Calculated properties

compound	space group	method	remark	result
CoSb$_5$Ti$_{10}$	I422, no. 97	r²SCAN	-	density of electronic states at ε$_F$ 0.76 per eV per atom
BaFeGa$_3$	Pm$\bar{3}$m, no. 221	r²SCAN	metallic, and in good metals electrons carry most of the heat	B/G ratio 1.40; longitudinal elastic wave velocity (v$_l$) 4.39 km/s; transverse speed of sound 2.66 km/s; average elastic wave velocity v$_m$ 2.94 km/s; Debye temp. 316 K; κ$_{min}$ 0.70 W/m-K
Br$_5$Na$_2$Sc	Cmcm, no. 63	r²SCAN+rVV10	-	E(VB) − E(VB−1) 0.10 eV
AgTe$_2$Y	P$\bar{4}$2$_1$m, no. 113	r²SCAN+rVV10 shifted to the HSE06 gap	-	calculated absorption edge offset above E$_g$ 0.51 eV; absorption threshold for vertical transitions at α = 10 μm⁻¹ 2.54 eV; α$_{dir}$(589 nm) 2.5 per μm; limiting efficiency of a 0.5-micrometre-thick solar cell based on the direct absorption spectrum 18.7 %
La3Rh2Ge4	C2/m	r²SCAN	-	avg. Im ε$_{inter}$ for λ from 800 to 2500 nm 31
LiAgNpBr6	P-31c	r²SCAN+rVV10	-	m(Np) 2.98 Bohr magnetons
full-Heusler Co$_2$SiTi	-	r²SCAN	-	unscreened Drude plasma frequency ħω_p 2.98 eV; lowest plasmon energy 20.47 eV; opaque-surface solar absorptance α$_{sol}$ 55 %; visible transmittance T$_{vis}$ at a film thickness of 10 nm 25 %; avg. Im ε$_{inter}$ for λ from 800 to 2500 nm 9.0
Ba2MgFe2B2P4O18	P1	r²SCAN+U	-	first-neighbor distance r(B–O) 1.39 angstrom; first-neighbor distance r(P–O) 1.50 angstrom; first-neighbor distance r(Fe–O) 1.93 angstrom; first-neighbor distance r(Mg–O) 1.97 angstrom; first-neighbor distance r(Ba–O) 2.71 angstrom